First-principles data

Compound  Case  Theory  Remark  Result
monoclinic As2Te3 (001) on rhombohedral RbLaO2 (10-14)  -  r²SCAN+rVV10  -  work of separation (WoS) 0.51 J/m²; shortest film–substrate distance 1.78 Å; interfacial dipole energy 1.77 eV
interface between NiAl and AlGaN2 (0001)  -  r²SCAN with HSE06 band edges  this method failed its lab check  n-type Schottky barrier 2.11 eV; p-type Schottky barrier 2.07 eV
C in place of N at the interface of AlN on GaN(0001)  2.85×10¹⁴ per cm²  HSE06  -  E_seg (relative to bulk GaN) 0.00 eV; E_seg (relative to bulk AlN) -0.91 eV; partition energy E_part (in AlN − in GaN) 0.91 eV
hexagonal Pt2Si3 (10-10) on top of cubic AgBr (100)  -  r²SCAN+rVV10 with HSE06 band edges  this method failed a lab check: a barrier's change between two metals on one substrate  n-type Schottky barrier 1.36 eV; p-type Schottky barrier 0.59 eV
Ru (0001)/monolayer SnSe contact  -  r²SCAN+rVV10 with HSE06 band edges  the sheet didn't stay whole; this method failed a lab check: a barrier's change between two contacts, against spectra  n-type Schottky barrier 0.653 eV; p-type Schottky barrier 0.892 eV
SnSe on PbI2  -  r²SCAN+rVV10  -  interlayer binding energy 13.09 meV/Å²; interlayer separation 3.558 Å; interface dipole potential step 0.077 eV
Pnna BiTaO4(010) on C2/c BiO2(100)  -  r²SCAN+rVV10  -  work of separation (WoS) 1.76 J/m²; shortest film–substrate distance 2.15 Å; interfacial dipole energy -0.04 eV
trigonal GeO2 (10-10) deposited on trigonal SrMg2Sb2 (10-11)  -  r²SCAN+rVV10 with HSE06 band edges  -  valence band offset (GeO2 relative to SrMg2Sb2) -3.44 eV; conduction band offset (GeO2 relative to SrMg2Sb2) 0.70 eV
tetragonal Cu2ZnSiTe4 (001) deposited on cubic InAs (100)  -  r²SCAN+rVV10 with HSE06 band edges  -  valence band offset (Cu2ZnSiTe4 relative to InAs) -0.47 eV; conduction band offset (Cu2ZnSiTe4 relative to InAs) 0.12 eV
GaP/Ga0.375Al0.625P interface, strained to GaP (001)  -  HSE06 + spin-orbit coupling  -  conduction band offset (Ga0.375Al0.625P relative to GaP) -0.376 eV; valence band offset (GaP relative to Ga0.375Al0.625P) 0.363 eV; calculated band gap E_g of GaP 2.218 eV; calculated band gap E_g of Ga0.375Al0.625P 2.206 eV
Au(111) on C(0001) (graphite structure)  -  r²SCAN+rVV10  -  interface spacing 3.40 Å
trigonal CaMg2N2 (0001) deposited on scheelite-type ZrGeO4 (112)  -  r²SCAN+rVV10 with HSE06 band edges  -  valence band offset (CaMg2N2 relative to ZrGeO4) 2.51 eV; conduction band offset (CaMg2N2 relative to ZrGeO4) -0.01 eV